{"formula": "dissociation of an isolated CF2BrCF2Br molecule into CF2BrCF2 and Br⁻ upon capture of a free electron", "case": "parent molecule: 1,2-dibromotetrafluoroethane", "xc": "r2SCAN-D4//ωB97X-D3(BJ)", "remark": "not checked against measurements", "thermodynamic energy threshold E_thr at 0 K [eV]": -0.58}
{"formula": "Pmn21-HfO2 (polar orthorhombic) as a freestanding (110) slab 5 cation layers thick", "case": "planes indexed using lattice constants 3.4, 5.1, 3.8 Å, after adsorption of 4 H2O on each face of the 47 Å² cell", "xc": "one-shot HSE06 on r2SCAN+rVV10 orbitals and geometries", "remark": "this method missed its lab check; sensitive to the arrangement of H; the k-mesh can miss a band edge", "depth of the bulk valence band maximum below the average of the two surface vacuum levels [eV]": 6.59}
{"formula": "α-Al2O3", "sg": "R-3c", "case": "Nb-on-Al substitution", "xc": "r2SCAN with HSE06 band edges", "remark": "such peaks were too low in GaN", "peak emission energy Eem for electron capture at charge +2 (if radiative) [eV]": 3.13}
{"formula": "isolated neutral Ar–Fe atom pair", "case": "lowest electronic state found, relative to the separated-atom limit", "xc": "scalar-relativistic Hartree-Fock", "remark": "not checked against measurements", "pair potential V(r) at r = 1.1 Å [eV]": 52.36, "pair potential V(r) at r = 1.2 Å [eV]": 37.10, "pair potential V(r) at r = 1.3 Å [eV]": 26.12, "pair potential V(r) at r = 1.4 Å [eV]": 18.42, "pair potential V(r) at r = 1.5 Å [eV]": 13.11, "pair potential V(r) at r = 1.6 Å [eV]": 9.451}
{"formula": "wurtzite GaN alloyed with Sr and Ti at 12.5% and 12.5% of the cation sites, respectively", "case": "zero external stress, single Ga36Sr6Ti6N48 SQS cell, concerted ferroelectric switching via layered hexagonal geometry", "xc": "r2SCAN+rVV10", "remark": "this method missed its lab check; real films switch at far lower fields", "intrinsic coercive field for forward switching, from the steepest slope of the energy path [MV/cm]": 36.0, "intrinsic coercive field from the maximum slope of the switching path, backward [MV/cm]": 32.7}
{"formula": "Y-doped m-ZrO2 (P21/c), 6.25 cat% Y, with 1.56% compensating O vacancies", "case": "Zr30Y2O63 SQS supercell, one configuration, matched to the polar phase's (001) plane at -3% biaxial strain, own lowest-energy orientation", "xc": "HSE06 on r2SCAN+rVV10 geometries", "remark": "not checked against measurements", "ΔE_HOMO relative to the polar Pca2_1 film, aligned at the anions [eV]": -0.13, "conduction-band offset relative to the polar Pca21 film (anion-aligned) [eV]": 0.16}
{"formula": "chlorine loss from adsorbed TiCl2 (TiCl2* → TiCl* + Cl*) on the Si/Ti-terminated C54-TiSi2(131) slab with bulk axes a < b < c", "xc": "harmonic transition-state theory on RPBE//rev-vdW-DF2", "remark": "the saddle has no imaginary mode on a rigid slab", "log10(k1/s⁻¹), forward step, T = 200 °C": 0.1, "log10(k1/s⁻¹), forward step, T = 300 °C": 2.3, "log10(k1/s⁻¹), forward step, T = 400 °C": 3.9, "log10 of the site-normalized backward rate constant in s⁻¹ at unit coverages, 300 °C": 8.7}
{"formula": "InN", "sg": "P63mc", "case": "slip by 1/3[1-100] on (0001), in the glide set, under 3% tensile strain along the plane's normal, counting the work against that constant stress", "xc": "r²SCAN", "remark": "not checked against measurements", "unstable stacking fault energy γ_usf with relaxation only normal to the slip plane [mJ/m²]": 1289, "normalised shear displacement at the peak of the γ-line, out-of-plane relaxation only": 0.5, "theoretical shear strength from the maximum slope of the γ-surface slip path, with relaxation only perpendicular to the slip plane [GPa]": 20.17, "generalised stacking fault energy at complete slip, with relaxation restricted to the normal direction [mJ/m²]": 63.0}